Calculations on an O atom (neighbours Zn at 1.95 Å (which has 4 O), In at 2.05 Å (5 O), In at 2.07 Å (5 O)) in amorphous InGaZnO4 of low density (5.24 g/cm³) (defect-free, quenched sample 1) with HSE06 ΔSCF on r2SCAN geometries (remark: not checked against measurements; a learned potential made the glass) yield an EB(O 1s) − ⟨EB(O 1s, defect-free film)⟩ of -0.57 eV.